amorphous form of InGaZnO4, Ga atom (bonded to 4 O; 2.56 Å from the defect) at an O vacancy holding two H (charge 0; as two H on metals; the missing O was bonded to 2 In, 1 Ga and 1 Zn; nearest metals In at 2.1 Å, Zn at 2.2 Å, Ga at 2.3 Å, In at 2.6 Å and Zn at 3.0 Å)
functional: HSE06 on r2SCAN geometries
remark: such values missed their lab check; a learned potential made the glass
C_Q(⁷¹Ga): 19.4 MHz

amorphous indium-gallium oxide (1:2 In:Ga), Ga atom (bonded to 6 O at 1.89 to 2.28 Å), defect-free, quenched sample 2
functional: LAK on r2SCAN geometries
remark: such values missed their lab check; a learned potential made the glass; the sign means little, as η is near 1
C_Q(⁷¹Ga): 13.2 MHz

amorphous indium-gallium oxide (1:1 In:Ga), Ga atom (bonded to 4 O at 1.83 to 1.89 Å), defect-free, quenched sample 4
functional: HSE06 on r2SCAN geometries
remark: such values missed their lab check; a learned potential made the glass
C_Q(⁷¹Ga): -20.0 MHz

amorphous Ga-Zn oxide (Ga:Zn = 2:1), Ga atom (bonded to 4 O; to 5 O without the defect; 3.11 Å from the defect) at an O vacancy holding one H (charge -1; as H on metal; the missing O was bonded to 3 Ga; nearest metals Ga at 1.8 Å, Ga at 2.4 Å, Ga at 2.5 Å, Ga at 2.6 Å and Zn at 3.0 Å)
functional: HSE06 on r2SCAN geometries
remark: such values missed their lab check; a learned potential made the glass; metals trap two of the electrons, and in HSE06 such forms are almost never as stable as charge +1
C_Q(⁷¹Ga): 15.6 MHz

amorphous InGaZnO_x (In/Ga/Zn molar ratio 2/3/1), Ga atom (bonded to 5 O; 4.00 Å from the defect) at an O vacancy (charge +2; the missing O was bonded to 1 In and 2 Ga; nearest metals Ga at 2.2 Å, In at 2.3 Å, Ga at 2.4 Å, Ga at 3.4 Å and Zn at 3.5 Å)
functional: HSE06 on r2SCAN geometries
remark: such values missed their lab check; a learned potential made the glass
C_Q(⁷¹Ga): 25.2 MHz

amorphous Ga-Zn oxide (Ga:Zn = 5:1), Ga atom (with a share of the trapped electrons; neighbours O at 1.85, 1.88 and 1.91 Å; nearest metal Ga at 2.48 Å; 3.45 Å from the defect) at interstitial H (charge -1; as a hydroxyl; nearest metals Ga at 2.6 Å, Zn at 2.7 Å, Ga at 3.1 Å, Ga at 3.2 Å and Ga at 3.3 Å)
functional: HSE06 on r2SCAN geometries
remark: such values missed their lab check; a learned potential made the glass; metals trap two of the electrons, and in HSE06 such forms are almost never as stable as charge +1; includes a lasting rearrangement of the glass
C_Q(⁷¹Ga): -19.2 MHz
EFG asymmetry parameter η: 0.54

amorphous In-Ga-Zn oxide (In:Ga:Zn = 1:2:1), Ga atom (bonded to 4 O at 1.79 to 1.91 Å) (the higher in coupling of 2 such), defect-free, quenched sample 4
functional: r2SCAN with semicore states
remark: such values missed their lab check; a learned potential made the glass; the sign means little, as η is near 1
C_Q(⁷¹Ga): 16.3 MHz

amorphous In-Ga-Zn oxide (In:Ga:Zn = 4:2:3), Ga atom (bonded to 5 O; 3.82 Å from the defect) at an O vacancy holding two H (charge +2; as one H on metal and a hydroxyl; the missing O was bonded to 3 In and 1 Zn; nearest metals In at 2.0 Å, Zn at 2.1 Å, In at 2.3 Å, In at 2.7 Å and Ga at 3.1 Å)
functional: r²SCAN
remark: such values missed their lab check; a learned potential made the glass
C_Q(⁷¹Ga): 7.0 MHz
EFG asymmetry parameter η: 0.45

amorphous InGaZnO_x (In/Ga/Zn molar ratio 2/1/1), Ga atom (bonded to 5 O; to 4 O without the defect; 2.62 Å from the defect) at interstitial H (charge +1; as a hydroxyl; nearest metals In at 2.6 Å, Ga at 2.6 Å, In at 2.6 Å, Ga at 2.6 Å and In at 2.9 Å)
functional: r²SCAN
remark: such values missed their lab check; a learned potential made the glass; includes a lasting rearrangement of the glass
C_Q(⁷¹Ga): 9.4 MHz
EFG asymmetry parameter η: 0.74

amorphous InGaZnO_x (In/Ga/Zn molar ratio 4/1/1), Ga atom (bonded to 5 O; 3.85 Å from the defect) at interstitial H (charge -1; as H on metal; nearest metals In at 1.9 Å, In at 2.2 Å, In at 2.5 Å, In at 2.6 Å and Zn at 3.2 Å)
functional: HSE06 on r2SCAN geometries
remark: such values missed their lab check; a learned potential made the glass; usually not the lowest form at this charge; includes a lasting rearrangement of the glass
C_Q(⁷¹Ga): 8.2 MHz

amorphous Ga2O3, Ga atom (bonded to 4 O; 2.54 Å from the defect) at interstitial H (charge -1; as H on metal; nearest metals Ga at 1.6 Å, Ga at 2.5 Å, Ga at 2.6 Å, Ga at 2.8 Å and Ga at 3.7 Å)
functional: LAK on r2SCAN geometries
remark: such values missed their lab check; a learned potential made the glass; usually not the lowest form at this charge; includes a lasting rearrangement of the glass
C_Q(⁷¹Ga): 20.5 MHz

amorphous gallium-zinc oxide (1:1 Ga:Zn), Ga atom (bonded to 4 O; 3.67 Å from the defect) at interstitial H (charge -1; as H on metal; nearest metals Ga at 1.6 Å, Zn at 2.4 Å, Ga at 3.0 Å, Ga at 3.2 Å and Zn at 3.3 Å)
functional: LAK on r2SCAN geometries
remark: such values missed their lab check; a learned potential made the glass; usually not the lowest form at this charge
C_Q(⁷¹Ga): 24.6 MHz

amorphous indium-gallium oxide (3:1 In:Ga), Ga atom (bonded to 4 O; 2.82 Å from the defect) at an O vacancy holding two H (charge 0; as two H on metals; the missing O was bonded to 1 In and 2 Ga; nearest metals Ga at 1.8 Å, In at 2.2 Å, Ga at 2.5 Å, Ga at 2.9 Å and Ga at 3.5 Å)
functional: r²SCAN
remark: such values missed their lab check; a learned potential made the glass; the sign means little, as η is near 1
C_Q(⁷¹Ga): -10.0 MHz
EFG asymmetry parameter η: 0.93

amorphous InGaZnO_x (In/Ga/Zn molar ratio 1/4/1), Ga atom (bonded to 3 O and 1 H; to 4 O without the defect; 1.66 Å from the defect) at an O vacancy holding one H (charge +1; as H on metal; the missing O was bonded to 1 In and 2 Ga; nearest metals Ga at 1.7 Å, Ga at 1.9 Å, In at 2.2 Å, Ga at 3.4 Å and In at 3.4 Å)
functional: HSE06 on r2SCAN geometries
remark: such values missed their lab check; a learned potential made the glass
C_Q(⁷¹Ga): -28.1 MHz

amorphous InGaZnO_x (In/Ga/Zn molar ratio 1/1/2), Ga atom (bonded to 4 O; 2.42 Å from the defect) at interstitial H (charge +1; as a hydroxyl; nearest metals Zn at 2.3 Å, Ga at 2.4 Å, Ga at 2.7 Å, Zn at 2.9 Å and Zn at 3.1 Å)
functional: HSE06 on r2SCAN geometries
remark: such values missed their lab check; a learned potential made the glass; includes a lasting rearrangement of the glass
C_Q(⁷¹Ga): 18.4 MHz

amorphous InGaZnO_x (In/Ga/Zn molar ratio 1/3/2), Ga atom (bonded to 4 O; 2.80 Å from the defect) at an O vacancy holding one H (charge -1; as H on metal; the missing O was bonded to 1 In and 2 Ga; nearest metals Ga at 1.8 Å, Ga at 2.0 Å, Ga at 2.8 Å, In at 3.0 Å and Zn at 3.3 Å)
functional: LAK on r2SCAN geometries
remark: such values missed their lab check; a learned potential made the glass; metals trap two of the electrons, and in HSE06 such forms are almost never as stable as charge +1; includes a lasting rearrangement of the glass
C_Q(⁷¹Ga): -15.6 MHz

amorphous InGaZnO_x (In/Ga/Zn molar ratio 3/1/2), Ga atom (bonded to 4 O; 3.91 Å from the defect) at interstitial H (charge +1; as a hydroxyl; nearest metals Zn at 2.3 Å, Zn at 2.4 Å, In at 2.6 Å, In at 2.6 Å and In at 2.8 Å)
functional: HSE06 on r2SCAN geometries
remark: such values missed their lab check; a learned potential made the glass
C_Q(⁷¹Ga): -20.1 MHz

amorphous InGaZnO_x (In/Ga/Zn molar ratio 1/3/6), Ga atom (bonded to 4 O; 2.83 Å from the defect) at an O vacancy (charge +2; the missing O was bonded to 1 Ga and 3 Zn; nearest metals Zn at 2.0 Å, Zn at 2.5 Å, Zn at 2.7 Å, Ga at 2.8 Å and Ga at 3.1 Å)
functional: HSE06 on r2SCAN geometries
remark: such values missed their lab check; a learned potential made the glass; includes a lasting rearrangement of the glass
C_Q(⁷¹Ga): 22.8 MHz

amorphous In-Ga-Zn oxide (In:Ga:Zn = 2:2:1), Ga atom (bonded to 4 O at 1.83 to 1.91 Å), defect-free, quenched sample 3
functional: HSE06 on r2SCAN geometries
remark: such values missed their lab check; a learned potential made the glass
C_Q(⁷¹Ga): -15.3 MHz